Calculated properties

compound; space group; system; theory; result
monoclinic In₂₃MoAs₇Te₂₄Se (110); Cm, no. 8; -; r²SCAN+rVV10; E_surf 0.42 J/m2
rhombohedral ordered Ga₀.₅Al₀.₅GeTe₀.₂₅Se₀.₇₅; R3m, no. 160; -; r²SCAN+rVV10; "theoretical density 4.69 g/cc; formation energy with respect to competing phases 31 meV atom⁻¹; energy of cohesion 3.83 eV per atom"
Ba2Ge2BN; P21/m; -; r²SCAN+rVV10; net spin moment 0.00 μB/atom
hexagonal ScZn₃As₃; P6₃mc, no. 186; -; r2SCAN; V/N 20.2 Å^3/atom
orthorhombic Sc₅As₄Se; Immm, no. 71; -; r²SCAN+rVV10; "modulus of elasticity in shear 65 GPa; modulus of elasticity in tension 158 GPa"
trigonal Tl₃Si₂₆; P3̄m1, no. 164; -; r²SCAN+rVV10; "theoretical density 3.63 g/cc; formation energy with respect to competing phases 45 meV atom⁻¹; total density of states (TDOS) at E_F 0.07 per eV per atom"
CdZnS2; Pna21; -; r2SCAN; "theoretical density 4.51 g/cc; formation energy with respect to competing phases 6 meV atom⁻¹; energy of cohesion 3.00 eV per atom"
orthorhombic BaCaNi₃Ge₂ (001); Pmma, no. 51; spin-unpolarized; r2SCAN; workfunction 2.16 eV